First-principles data

- rhombohedral LuHf2N2 (R-3m): r2SCAN modulus of rigidity (G) 135 GPa, Young's modulus (Y) 328 GPa
- orthorhombic La2CuN3 (Immm): r²SCAN+rVV10 mean atomic volume 14.9 Å3/atom
- monoclinic Sc5Se5S3 (P2_1), (001) facet: r2SCAN adsorption energy of the undissociated H2O molecule with the r²SCAN meta-GGA -1.25 eV
- tetragonal Sr2GaTaO6 (I4/m), Sr-site Na (Na_Sr): r²SCAN, against HSE06's band edges donor ionization energy 5.17 eV, dopant acceptor level above the VBM 0.64 eV, deepest defect transition level, from the nearer of the VBM and CBM 0.64 eV
- rhombohedral KBa3Cu3P3 (R3m): r²SCAN+rVV10 theoretical energy band gap 0.00 eV
- triclinic Gd3CuO6 (P-1): HSE06 largest local moment 6.87 μB, μ_0M_s 0.00 T, lowest energy among non-FM spin configurations, referenced to FM -2 meV per magnetic atom
- trigonal KNb12C8Se8 (P-3m1), (0001) facet: r2SCAN E_surf 0.19 J m⁻²
- rhombohedral Ni6Fe2O9 (R-3): HSE06 largest local moment 4.02 μB, μ_0M_s 0.00 T, lowest energy among non-FM spin configurations, referenced to FM -101 meV per magnetic atom
- orthorhombic Y2Ge5 (Pmmn): r2SCAN theoretical energy band gap 0.00 eV
- ScAl (I-4m2): PBEsol mean atomic volume 18.9 Å3/atom
- trigonal MgZnGeSeBrCl3 (P3m1): HSE06 theoretical energy band gap 2.93 eV
- monoclinic NaTi2Nb2N5 (C2/m), (103) facet: r2SCAN work function φ 2.45 eV
- Pt5Ge2 (C2/c): r2SCAN formation energy from the elements -0.36 eV per atom
- rhombohedral GeTe (R-3m), (0001) facet: r²SCAN+rVV10 ionization potential (IP) 4.21 eV
- cubic Cu16O7N (I-43m): r2SCAN mean atomic volume 12.7 Å3/atom
- monoclinic KTlCS3 (Cc): r²SCAN+rVV10 modulus of rigidity (G) 8 GPa, Young's modulus (Y) 21 GPa